Calculated properties

| Crystal | Space group | Case | Functional | Remark | Result |
|---|---|---|---|---|---|
| a single Nb adatom on Ag(111) | - | - | RPBE | the same calculation in r2SCAN+rVV10 missed its lab check on barriers | ΔE_hop, easy direction 0.014 eV |
| germanium dangling bond back-bonded to three oxygen atoms near the interface of GeO2 with Ge(001) | - | 3.7 Å into the amorphous GeO2 from interface 2, total charge 0, reaction: Ge• + H2O → Ge-OH + H | DFT (r2SCAN) | one path at one site in one model; the released atom ends up bonded, not free; the reactants have a lower arrangement; not checked against measurements | energy of the initial state with respect to the neutral dangling bond plus free H2O -0.35 eV |
| gaseous BiOCl | - | name: chlorooxobismuth | G0W0@ωB97X-D3(BJ)//ωB97X-D3(BJ) | - | electron binding energy of occupied level 1, numbered downward from the highest with degenerate levels taken together 10.2 eV |
| O-transfer step from adsorbed CHCCHCHCO to the Ir(100) surface, CHCCHCHCO* → CHCCHCHC* + O* | - | - | harmonic transition-state theory on rev-vdW-DF2 | this method missed its lab check on barriers | log10 of the forward rate constant in s⁻¹ at 200 °C 4.5; log10 of the forward rate constant in s⁻¹ at 300 °C 6.0; log10 of the forward rate constant in s⁻¹ at 400 °C 7.0; log10 of the reverse rate constant in s⁻¹ at 300 °C, per site at unit coverages 7.1 |
| clean wurtzite ZnO(10-10) slab | - | ordered monolayer of the phosphonic acid C2H7O3P (R-PO(OH)2 → RPO3H* + H*, R = ethyl, H* on a surface anion), 1-molecule cell, 2.98 molecules/nm² | rev-vdW-DF2 | not checked against measurements | energy change per molecule on reaction of the gas with the uncoated surface (negative if energy is released) -3.43 eV; monolayer formation energy per unit area from the uncoated surface and the gas (negative if favourable) -10.2 eV/nm² |
| gas-phase ligand exchange Mo((CH3)3CN)2Cl2 + Si2H6 → MoH((CH3)3CN)2Cl + SiH3SiH2Cl | - | - | ωB97M-V//ωB97X-D3(BJ) | not checked against measurements | ΔrH(298 K) 32.4 kJ/mol; reaction Gibbs energy ΔrG at 100 °C and 1 bar 23.2 kJ/mol; reaction Gibbs energy ΔrG at 200 °C and 1 bar 20.7 kJ/mol; reaction Gibbs energy ΔrG at 300 °C and 1 bar 18.2 kJ/mol; reaction Gibbs energy ΔrG at 400 °C and 1 bar 15.6 kJ/mol |
| HfZrO4 | Pc | Si on Hf's site next to a vacancy of O, on the O site with 2 Hf + 1 Zr neighbours at a mean 2.11 Å, net spin 0 μB at charge 0 and 1 μB at charge -1, in a metastable form at charge 0 | DFT (r2SCAN) | one vibration describes it poorly; from an extrapolated curve; such barriers missed their lab check, and real ones can be far lower | ΔEb for electron capture, q = 0 (classical, from potential energy curves along the configuration coordinate) 0.04 eV; electron capture barrier from Marcus theory (initial charge state 0) 0.02 eV |
| amorphous SiO_x network with stoichiometry x = 1.5 (represented by Si44O66) | - | one NH3 molecule, at one cell's bottleneck, in a ring of 10 Si and 4 O atoms, centred 1.7 Å from the nearest atom of the undisturbed glass, closest contact H to O 1.98 Å | PBE0-D3(BJ) on r2SCAN+rVV10 geometries | not checked against measurements; the glass is a bond-switching model; for the intact gas, which may also react with the glass; a lower path may be missing | energy barrier for permeation from the gas phase to the highest saddle point on the most favourable path through the glass 0.53 eV; migration barrier from the lowest-energy site to the highest saddle point on the most favorable path through the glass 1.21 eV |
| solid Os(C7H10)(C6H6) (C7H10 has SMILES CC1=CCCC=C1) | - | molecular crystal (space group P212121, 4 formula units/primitive cell), hypothetical packing transplanted from the Ru analogue | rev-vdW-DF2 | this method missed its lab check on differences between like compounds | zero-point energy change on sublimation -3.3 kJ/mol |
| monoclinic hafnium(IV) oxide | P2_1/c | Sc–Al defect pair (Sc_Hf–Al_Hf), charge -1, spin 1/2, about C1 symmetry, nucleus: Sc with 7 O at 2.04 to 2.76 Å, part of the defect, 2.76 Å from the atom with the most spin | hybrid DFT (HSE06) | not checked against measurements; this charge is never the stable one | CQ(⁴⁵Sc) -33.4 MHz; η 0.42 |
| isolated Na adatom on Rh(111) | - | - | r2SCAN+rVV10 | this method missed its lab check on barriers; the slab's magnetism may be an artefact | ΔE_hop, easy direction 0.013 eV |
| wurtzite GaN | P63mc | F on N's site next to In on Ga's site, charge +1, spin 1/2, about Cs symmetry, nucleus: Ga with 3 N at 1.90 to 1.91 Å and 1 F at 2.10 Å, 3.33 Å from the atom with the most spin, mean of 2 alike | PBEsol on HSE06 geometries | this charge is never the stable one | ⁶⁹Ga quadrupolar coupling constant CQ 74.1 MHz; Voronoi atomic spin population ρ 0.043 electrons |
| monoclinic ZrO2 | P21/c | Mo on Zr's site, charge 0, spin 1, about C1 symmetry, nucleus: O with 3 Zr at 2.17 to 2.27 Å, 1 Mo at 2.20 Å and 1 O at 2.50 Å, 2.2 Å from the atom with the most spin | r2SCAN on HSE06 geometries | in a test radical the isotropic part was over 25% off the all-electron value | isotropic part of the ¹⁷O hyperfine tensor -0.56 MHz; electron–nuclear dipolar coupling constant T for ¹⁷O (A∥ = A_iso + 2T) 1.88 MHz |
| extra Co atom in ordinary-density amorphous SiO2 built by bond switching | - | for q = 0, averaged over cells with only the lowest-energy site of each counted | HSE06 on r2SCAN geometries | not checked against measurements; the glass is a bond-switching model | dissolution energy with respect to a free Co atom -0.36 eV |
| Ni3Al | Pm-3m | antisite disorder, long-range order parameter 0.00, where 1 is ordered and 0 random, begun with parallel moments, atoms at rest, averaged over directions, two spin channels in parallel | LDA + Kubo-Greenwood on PBEsol geometries | not checked against measurements; spin mixing could raise it; any ferromagnetism of this host is weak, and may not be real | residual electrical resistivity 49.8 uOhm cm |
| pristine β-Ga2O3(010) | - | surface O atom (bonded to H and 2 Ga; 0.1 Å below the adsorbate-free surface's top heavy atom) beside reacted AsH3 (split into AsH2 (on Ga) and H (on O)), adsorbed at a surface density of 0.73 × 10¹⁴ per cm² | r2SCAN+rVV10 | the surface is metastable, as it has a lower form; other products may be lower | d(O–H) 0.96 Å; shortest O-Ga bond distance 1.83 Å; max. O-Ga bond distance 2.05 Å |